compound & space group & system & method & remark & result \\
\hline
diamond (C) & - & Cl interstitial, charge +1, no free-carrier scattering & r²SCAN + T-matrix and Boltzmann transport & this method missed its lab check on dopants that give free carriers & lattice contribution to the thermal conductivity at 300 K with 1 × 10¹⁷ defects per cm³ 2320 W/m-K; lattice thermal conductivity (LTC) with 1 × 10^18 defects/cm^3 at T = 300 K 2140 W/m-K; phonon thermal conductivity at 300 K and a defect density of 1 × 10¹⁹ cm⁻³ 1370 W/m-K; lattice thermal conductivity κ_L (300 K, 1e20 defects/cm³) 458 W/m-K \\
wurtzite AlN with Li on 8.33% of the cation sites and Ta on 8.33% of the cation sites & - & stress-free, one quasi-random Al40Li4Ta4N48 cell, single domain & HSE06 & not checked against measurements & piezoelectric tensor element e33 2.20 C/m2; piezoelectric tensor element e31 -0.63 C/m2; piezoelectric tensor element e15 -0.25 C/m2; effective e31 of a clamped film -1.65 C/m2 \\
CH2CCHC/Ni(111) & - & - & rev-vdW-DF2 & this method missed its lab check & ΔE_f [CH4(g)/H2(g) reference] 4.58 eV \\
a-HfO2 with an OH site density of 6.7 sites/nm² & - & thiophene adsorbed, 1.19 nm² cell, gas at 10 Pa & transition-state theory on HSE06-D3(BJ)//r²SCAN+rVV10 & not checked against measurements; one patch of a glass that a learned potential made & log10(equilibrium coverage) of the molecularly adsorbed species at 250 °C, as a fraction of sites and with reactions neglected -3.2 \\
Zn on the Al site at the 180° domain boundary on the (10-10) plane in wurtzite AlN & - & the zigzag inversion boundary IDB*, charge -1, one defect per 93 Å² of wall & PBEsol on r²SCAN+rVV10 geometries & not checked against measurements; uncorrected for its images' field, which can attract the wall & domain-wall binding energy of the defect (positive = bound) 0.052 eV; magnitude of the energy change of the defect from one domain to the other 0.000 eV \\
TiN & Fm-3m & in biaxial tension in (111), equal strains in the plane, free along its normal & r2SCAN & past the first instability in r2SCAN & elastic strain energy per atom under a biaxial strain of 20% 942.7 meV/atom \\
rearranged NH2- and NH-terminated amorphous Si3N4 surface at an adsorbed HCl coverage of 3.4 nm⁻² & - & 1.16 nm² cell & r²SCAN+rVV10 & a rebuilt layer, which a real surface needn't reach; one patch of a glass that a learned potential made & n_bb,broken per simulation cell 4 \\
uncovered (110) face of molybdenum & - & surface Mo atom (bonded to 10 Mo, and to 2 C and Mo of the adsorbate; 0.2 Å above the adsorbate-free surface's top heavy atom; one of 2 alike) beside intact adsorbed Mo(C6H6)2, coverage 0.89 per nm² & r²SCAN ΔSCF on r²SCAN+rVV10 geometries & its lab check passed, but had no case like this; partly dissociated, with a bond stretched by over 18%; at best metastable, as a reacted form is lower & binding energy of the Mo 3d5/2 photoemission line (zero at the Fermi level, calibrated using one measured line) 227.86 eV; ΔE_B(Mo 3d5/2) relative to the substrate line -0.04 eV; initial-state contribution to the substrate-referenced molybdenum 3d5/2 binding-energy shift 0.12 eV; core-hole screening contribution to the Mo 3d5/2 BE shift relative to the substrate signal -0.16 eV \\
bare Ru(0001) & - & reaction HfCp(NMe2)3 → C11H22HfN3* + H* (by C-H scission; HfCp(NMe2)3 = (cyclopentadienyl)tris(dimethylamido)hafnium) at a full inhibitor layer of HCOOH (bound by HCOOH → CHO2* + ½ H2; 7.6 per nm²), 1.57 nm² cell & optB88-vdW//r²SCAN+rVV10 & not checked against measurements; an unconfirmed saddle; the inhibitors move aside, over an unknown barrier & saddle-point energy relative to the isolated reactants 0.05 eV; activation barrier from the adsorbed state 1.27 eV; inhibitor-induced shift in transition-state energy (inhibited minus uninhibited surface, each at its best site) 2.22 eV \\
a-InGaZnO (In:Ga:Zn = 1:2:1) with one O atom replaced by Cl & - & at an O site originally bonded to Ga at 1.84 Å, Ga at 1.87 Å, Zn at 2.33 Å & r2SCAN & a learned potential made the glass; not checked against measurements; one site in one model & reaction energy for filling the oxygen vacancy with ½Cl2 (charge state 0 → +1, Fermi level at the CBM, negative if favorable) -2.72 eV; reaction energy for filling the oxygen vacancy with ½Cl2 (charge state +2 → +1, Fermi level at the CBM, negative if favorable) -2.45 eV \\
low-cristobalite SiO2(101) with 4.9 single silanol groups per square nanometre & - & reaction Sn-O-H* + Hf(NMe2)4 → Sn-O-Hf(NMe2)3* + HNMe2 (next cycle's ligand exchange; following O-H* + SnCl4 → O-SnCl3* + HCl and then O-SnCl3* + H2O → O-SnCl2(OH)* + HCl and then O-SnCl2(OH)* + H2O → O-SnCl(OH)2* + HCl and then O-SnCl(OH)2* + H2O → O-Sn(OH)3* + HCl; the grafted Sn is bonded to one O and one OH of the surface), 1.63 nm² cell & r²SCAN+rVV10 & other bonds change too & transition-state Bader charge of the reacting O atom -1.31 e; transition-state Bader charge of the reacting H atom 0.57 e; transition-state Bader charge of the reacting Hf atom 2.52 e; transition-state Bader charge of the reacting N atom -1.25 e \\
gas-phase dissociative ionization e⁻ + 1,3,5-C6H3F3 → C6H2F3⁺ (SMILES Fc1[c]c(F)cc(F)c1) + H + 2 e⁻ & - & parent molecule: 1,3,5-trifluorobenzene & CCSD(T)//ωB97X-D3(BJ) & - & thermochemical onset at 0 K 14.68 eV \\
gas-phase reaction PtCl2(CO)2 → PtCl(CO)2 + Cl & - & - & rev-vdW-DF2//PBE0-D3(BJ) & not checked against measurements & enthalpy of reaction at 298 K 324.4 kJ/mol \\
monoclinic ZrO2 & P21/c & N on O's site next to interstitial H, in its lowest form at each charge & HSE06 & not checked against measurements & ε(+2/0) − E_VBM at ΔV/V = -1.5% (hydrostatic) 1.740 eV; ε(+2/0) − E_VBM at ΔV/V = +1.5% (hydrostatic) 1.783 eV; ε(+2/0) − E_VBM at -2% biaxial (001) strain 1.895 eV; ε(+2/0) − E_VBM at +2% biaxial (001) strain 1.717 eV; (+2/0) charge transition level above the VBM at -1% strain under uniaxial stress along [100] 1.774 eV; (+2/0) charge transition level above the VBM at +1% strain under uniaxial stress along [100] 1.745 eV \\
uncovered (111) face of iridium & - & C atom (bonded to 3 H and Si; one of 3 alike) of intact adsorbed SiMe3(OMe), coverage 0.98 per nm² & PBEsol ΔSCF on r²SCAN+rVV10 geometries & not checked against measurements & core-level C 1s binding-energy shift (relative to C bonded to 3 H and Si in gaseous SiMe3(OMe), after adding the adsorbate-free surface's work function) -0.75 eV \\
an isolated pair of neutral Sb and Bi atoms & - & lowest electronic state found, relative to the separate atoms & scalar-relativistic MP2 & not checked against measurements; lacks spin-orbit coupling, which matters here & pair interaction energy at an interatomic distance of 2 Å 2.727 eV; pair interaction energy at an interatomic distance of 2.2 Å -0.981 eV; pair interaction energy at an interatomic distance of 2.4 Å -2.394 eV \\